1. CsCoZr3SiS3 (space group R-3m): r²SCAN bulk modulus 90 GPa
2. Cr2TiN2H (space group P-3m1): PBEsol bulk modulus 298 GPa